DFT results

| formula | space group | system | method | remark | result |
|---|---|---|---|---|---|
| amorphous In-Ga oxide (In:Ga = 2:1) | - | O atom (bonded to 3 In and 1 Ga; to 2 In and 1 Ga without the defect; 2.91 Å from the defect) at an O vacancy holding one H (charge +1; as H on metal; the missing O was bonded to 1 In and 2 Ga; nearest metals In at 1.6 Å, Ga at 1.9 Å, Ga at 3.2 Å, In at 3.2 Å and Ga at 3.3 Å) | r²SCAN | such values missed their lab check; a learned potential made the glass; includes a lasting rearrangement of the glass | quadrupole coupling C_Q of ¹⁷O 2.26 MHz; field-gradient asymmetry η 0.84 |
| adlayer of RhCp on Rh(100) | - | 1.82 nm² cell | rev-vdW-DF2 | not checked against measurements | mean formation energy per adsorbate (5.5 per nm², against Rh(s), CH4(g) and H2(g)) 5.46 eV |
| beta-gallium oxide | C2/m | Li–Zn complex (Li$_{\mathrm{Ga}}$–Zn$_{\mathrm{Ga}}$), charge 0, spin 1/2, on the Ga site with 4 O at a mean 1.84 Å and the Ga site with 4 O at a mean 1.84 Å, about C1 symmetry, nucleus: O with 2 Ga at 1.85 to 1.96 Å and 1 Zn at 1.94 Å, 2.28 Å from the atom with the most spin | HSE | - | isotropic ¹⁷O hyperfine coupling a -80.8 MHz; axial ¹⁷O hyperfine coupling b (A∥ = a + 2b) -53.4 MHz; quadrupole coupling eQVzz/h of ¹⁷O 2.01 MHz; field-gradient asymmetry η 0.45; net spin on the atom (in its Voronoi cell) 0.319 electrons; net s spin on the atom (in its PAW sphere) 0.012 electrons |
| Zn_5 cluster adsorbed on Al(111) | - | lowest form found, unreacted with the surface | RPBE | the same calculation in r2SCAN+rVV10 missed its lab check; a larger cell may hold a lower, longer shape | binding energy per atom against isolated adatoms (positive if bound) 0.21 eV; energy to detach one atom as an isolated adatom 0.28 eV; energy per atom relative to the bulk metal 0.11 eV; binding energy per atom against free atoms (positive if bound) 0.63 eV; energy to split into adsorbed clusters of 3 and 2 atoms 0.40 eV |
| Ge dangling bond bonded to two Si atoms and one Ge atom near the interface between SiO$_{2}$ and fully relaxed Si$_{0.5}$Ge$_{0.5}$(001) | - | 0.5 Å into the Si0.5Ge0.5 from interface 2, total charge 0, reaction: Ge• + H2 → Ge-H + H | LC-ωPBE | one path at one site in one model; the same calculation in HSE06 missed its lab check | reaction energy from separated reactants to separated products 1.21 eV |
| a-InGaZnO (In:Ga:Zn = 2:3:1) | - | O atom (bonded to 3 Ga; 3.82 Å from the defect) at interstitial H (charge +1; as a hydroxyl; nearest metals Ga at 2.3 Å, Ga at 2.6 Å, In at 2.6 Å, In at 3.0 Å and Ga at 3.0 Å) | HSE06 on r2SCAN geometries | such values missed their lab check; a learned potential made the glass | quadrupole coupling C_Q of ¹⁷O 5.28 MHz |
| gallium nitride | - | Al–N complex (Al$_{\mathrm{Ga}}$–N$_{\mathrm{i}}$), charge +3, C3v symmetry, local vibrational mode: the highest of 6, mainly a stretch of N-N | r²SCAN | - | share of the mode's kinetic energy (on the defect's N) 0.51; share of the mode's kinetic energy (on an N 1.12 Å from the defect's N) 0.49; angle of the motion from the c axis (for the defect's N) 0 degrees |
| MoOF$_{4}$(ads) → MoOF$_{3}$(ads) + F(ads) on the Mo(321) surface | - | - | RPBE//rev-vdW-DF2 | it probably has a faster way to split; no saddle, as the path falls straight to the products; further bonds break past the saddle | energy of the proposed path's top above the adsorbed reactant 0.10 eV; energy of the proposed path's top relative to the gas-phase reactant -2.64 eV |